Computed values

At the PBE0-D3(BJ)//ωB97X-D3(BJ) level, the gas-phase ion-pair formation e⁻ + WF5(OtBu) → WF5⁻ + OtBu⁺ (rearranged) + e⁻ (remark: not checked against measurements) shows a 0 K thermochemical threshold energy of 7.69 eV.
According to rev-vdW-DF2, C2H5* → CH3* + CH2* on Si-terminated Mo5Si3(110) (remark: not checked against measurements) has a reaction energy for separately adsorbed reactants and products of -0.01 eV.
According to optB88-vdW//r2SCAN+rVV10, MoCl5 adsorbed on clean Pt(111) surface (1.07 nm² cell) (remark: not checked against measurements; includes a change of the surface's moments; its electronic state is in doubt) has a molecular E_ads, negative for exothermic adsorption of -2.50 eV.
According to HSE06 on r2SCAN geometries, the intrinsic stacking fault on (111) in ZnS in F-43m (under 2% tensile biaxial strain in the plane) (remark: not checked against measurements) has a fault energy per unit area of 7.4 mJ/m².